GGA-PBEsol predicts that a (110)-oriented HfPdCuIn surface (F-43m, no. 216) (6.8 Å film) has an E_surf of 1.69 J/m^2.